Simulation summary

Compound & Symmetry & System & Theory & Remark & Result & expt. \\
\hline
HfRuIrAl & F-43m & - & PBEsol & - & wavenumber of the lowest-lying optical phonon at the Brillouin zone centre (negative if imaginary) 173.5 cm^-1 & - \\
AgNi7 & P4/mmm & - & r²SCAN & - & wavenumber of the lowest-lying optical phonon at the Brillouin zone centre (negative if imaginary) 73.96 cm^-1 & - \\
CdSnSe₂ & P4/mmm & at the lattice parameters of CdPbSe₂ & SevenNet-0 (machine-learned potential) & - & wavenumber of the lowest-lying optical phonon at the Brillouin zone centre (negative if imaginary) -61.86 cm^-1 & - \\
Y₃NbRu₄ & P4/mmm & - & PBEsol & - & wavenumber of the lowest-lying optical phonon at the Brillouin zone centre (negative if imaginary) 56.24 cm^-1; e-ph resistivity at room temperature (I ∥ ab) 6.705 micro-ohm cm; phonon-limited resistivity along the c axis at room temperature 12.70 micro-ohm cm; electron-phonon coupling constant λ 0.150; electronic MFP λ_e (T = 300 K) 18.65 nm & - \\
Sc2CuSi2 & P4/mbm & - & PET-OMAD-S (machine-learned potential) & - & wavenumber of the lowest-lying optical phonon at the Brillouin zone centre (negative if imaginary) 82.08 cm^-1 & - \\
alpha-quartz SiO₂ & P3₂21 & +6.75% shear, axes [1-100] and [0001] & non-SCC DFTB (tight binding) & - & wavenumber of the lowest-lying optical phonon at the Brillouin zone centre (negative if imaginary) 75.13 cm^-1 & - \\
SrSnP & P4/nmm & - & HSE06 & - & wavenumber of the lowest-lying optical phonon at the Brillouin zone centre (negative if imaginary) 53.96 cm^-1 & - \\
WNi4 & I4/m & - & MEAM (force field) & - & wavenumber of the lowest-lying optical phonon at the Brillouin zone centre (negative if imaginary) 188.5 cm^-1 & - \\
Na2RhO2F & P-3m1 & - & PET-OMat-S (machine-learned potential) & - & wavenumber of the lowest-lying optical phonon at the Brillouin zone centre (negative if imaginary) 110.5 cm^-1; κ_l,avg (300 K) 16.41 W/(m·K); lattice contribution to the thermal conductivity normal to the c axis at room temperature 22.30 W/(m·K); c-axis κ_lat at room temperature 4.635 W/(m·K); average lattice thermal conductivity of the isotopically pure crystal at room temperature 16.42 W/(m·K) & - \\
YWN₃ & R3c & -1% axial strain in the [11-20] direction & PBEsol & - & wavenumber of the lowest-lying optical phonon at the Brillouin zone centre (negative if imaginary) 106.9 cm^-1; ε_∞ (isotropic average) 13.18; orientationally averaged refractive index in the long-wavelength limit 3.631 & - \\
GaAl₂N₃ & P3m1 & ε_biax = +2% in the (0001) plane & PBEsol & - & wavenumber of the lowest-lying optical phonon at the Brillouin zone centre (negative if imaginary) 147.7 cm^-1; κ_l,avg (300 K) 104.5 W/(m·K); lattice contribution to the thermal conductivity normal to the c axis at room temperature 125.2 W/(m·K); c-axis κ_lat at room temperature 63.19 W/(m·K); average lattice thermal conductivity of the isotopically pure crystal at room temperature 109.6 W/(m·K) & - \\
ScGaCO & R-3m & - & PBEsol & - & wavenumber of the lowest-lying optical phonon at the Brillouin zone centre (negative if imaginary) 101.2 cm^-1; ε_∞ (isotropic average) 8.739; orientationally averaged refractive index in the long-wavelength limit 2.956 & - \\
CsAgAlF₆ & C2 & - & HSE06 & - & wavenumber of the lowest-lying optical phonon at the Brillouin zone centre (negative if imaginary) -42.60 cm^-1 & - \\
zinc-blende InP & - & +5.4% shear, axes [001] and [110] & LDA & - & wavenumber of the lowest-lying optical phonon at the Brillouin zone centre (negative if imaginary) 298.4 cm^-1 & - \\
Mg2ZnO3 & Immm & at 8 GPa & PBEsol & - & wavenumber of the lowest-lying optical phonon at the Brillouin zone centre (negative if imaginary) 171.4 cm^-1; κ_l,avg (300 K) 24.36 W/(m·K); average lattice thermal conductivity of the isotopically pure crystal at room temperature 25.18 W/(m·K) & - \\
Hf₄SnPN₂ & P-6m2 & - & PBEsol & - & wavenumber of the lowest-lying optical phonon at the Brillouin zone centre (negative if imaginary) 71.44 cm^-1; e-ph resistivity at room temperature (I ∥ ab) 13.25 micro-ohm cm; phonon-limited resistivity along the c axis at room temperature 41.60 micro-ohm cm; electron-phonon coupling constant λ 0.315; electronic MFP λ_e (T = 300 K) 9.915 nm & - \\
TiAuZnAl & Pmmm & - & r²SCAN & - & wavenumber of the lowest-lying optical phonon at the Brillouin zone centre (negative if imaginary) 98.05 cm^-1 & - \\
LuCoIrGe₂ & I-4m2 & ε_biax = +1.5% in the (001) plane & PET-OMat-S (machine-learned potential) & - & wavenumber of the lowest-lying optical phonon at the Brillouin zone centre (negative if imaginary) 82.56 cm^-1 & - \\
NbPtSi & P4/nmm & - & PBEsol & - & wavenumber of the lowest-lying optical phonon at the Brillouin zone centre (negative if imaginary) 30.34 cm^-1; e-ph resistivity at room temperature (I ∥ ab) 47.71 micro-ohm cm; phonon-limited resistivity along the c axis at room temperature 19.18 micro-ohm cm; electron-phonon coupling constant λ 0.445; electronic MFP λ_e (T = 300 K) 5.134 nm & - \\
Cu₃Sn & I4/mmm & - & r²SCAN & - & wavenumber of the lowest-lying optical phonon at the Brillouin zone centre (negative if imaginary) 101.6 cm^-1; e-ph resistivity at room temperature (I ∥ ab) 5.473 micro-ohm cm; phonon-limited resistivity along the c axis at room temperature 6.318 micro-ohm cm; electron-phonon coupling constant λ 0.276; electronic MFP λ_e (T = 300 K) 17.96 nm & Cu3Sn (phase not stated): resistivity = 8.93 μΩ cm (298 K) \\
Al₂SnSe & I-42d & (110)-plane biaxial strain: +3%, cell clamped out of plane & r²SCAN & - & wavenumber of the lowest-lying optical phonon at the Brillouin zone centre (negative if imaginary) 75.99 cm^-1 & - \\
Ga3P2Sb & I-4m2 & +2.4% biaxial strain in the (001) plane & r²SCAN & doubtful: the differences between the cells may be largely numerical noise or rounding & wavenumber of the lowest-lying optical phonon at the Brillouin zone centre (negative if imaginary) 63.42 cm^-1 & - \\
Cs₂AgRhF₆ & Fm-3m & - & SevenNet-0 (machine-learned potential) & - & wavenumber of the lowest-lying optical phonon at the Brillouin zone centre (negative if imaginary) 61.94 cm^-1 & - \\
Y₂Sc₃AgSe₈ & R3m & - & HSE06 & - & wavenumber of the lowest-lying optical phonon at the Brillouin zone centre (negative if imaginary) 57.21 cm^-1 & - \\